First-principles data

gaseous Yb(bipy)(S2CNEt2)3, from the crystal with space group P21/c, 4 formula units per primitive cell by rev-vdW-DF2 → magnitude of the molecular dipole 4.83 D, average ytterbium–sulfur bond length 2.772 Å, average ytterbium–nitrogen bond length 2.454 Å